DFT results

orthorhombic BaCaSi in Pnma; SCAN; total magnetic moment per atom: 0.00 Bohr magnetons per atom
monoclinic CoSi2Sn2 in C2/m; r2SCAN; total magnetic moment per atom: 0.00 Bohr magnetons per atom
orthorhombic F7Mn2Mo in C222_1; HSE06; total magnetic moment per atom: 0.00 Bohr magnetons per atom
tetragonal BaMnO5Ta in P4/mmm; r2SCAN+U; total magnetic moment per atom: 0.00 Bohr magnetons per atom
tetragonal AlN in P4_2/mnm; r2SCAN; total magnetic moment per atom: 0.00 Bohr magnetons per atom
monoclinic MnNa2O8S2 in C2/c; r2SCAN+U; total magnetic moment per atom: 0.00 Bohr magnetons per atom
orthorhombic CdN2Ti in Pna2_1; r2SCAN; total magnetic moment per atom: 0.00 Bohr magnetons per atom
orthorhombic LuMnO3 in Pnma; r2SCAN; total magnetic moment per atom: 0.00 Bohr magnetons per atom
triclinic AlBaO4 in P1; r2SCAN (remark: the magnetic order is undecided); total magnetic moment per atom: 0.07 Bohr magnetons per atom
monoclinic AlK3O17Si2Ta4 in C2/m; r2SCAN; total magnetic moment per atom: 0.00 Bohr magnetons per atom
rhombohedral Hg6S6TiV2 in R-3; r2SCAN (remark: the magnetic order is undecided); total magnetic moment per atom: 0.16 Bohr magnetons per atom
cubic Fe2Nb in Fd-3m; r2SCAN; total magnetic moment per atom: 1.48 Bohr magnetons per atom
Zn5Te3Se2 in P21; r2SCAN+rVV10; total magnetic moment per atom: 0.00 Bohr magnetons per atom
tetragonal BO4Tc in I4_1/amd; r2SCAN; total magnetic moment per atom: 0.00 Bohr magnetons per atom
tetragonal Sb2SnZn in P-42c; r2SCAN+rVV10; total magnetic moment per atom: 0.00 Bohr magnetons per atom
monoclinic Ga5O4Ti in C2/m; r2SCAN; total magnetic moment per atom: 0.00 Bohr magnetons per atom